Calculated properties

Hf₄RhIn [P4/mmm, #123] by rev-vdW-DF2 => volume 20 Å³/atom
TaFeCoPb [F4̄3m, #216] by LDA => volume 14 Å³/atom